4H-SiC (space group P63mc), vacancy of C, 4H polytype, charge +1, spin 1/2, on the quasi-cubic site of C, about Cs symmetry, nucleus: C with 4 Si at 1.86 to 1.89 Å, 3.74 Å from the atom with the most spin, mean of 2 alike by hybrid DFT (HSE06) → ¹³C hyperfine A-tensor eigenvalue closest to zero 11.0 MHz, ¹³C hyperfine tensor eigenvalue with the second-largest absolute value 11.0 MHz, principal ¹³C hyperfine coupling constant of largest magnitude 18.4 MHz, core spin-polarisation contribution to the ¹³C Fermi contact term -2.05 MHz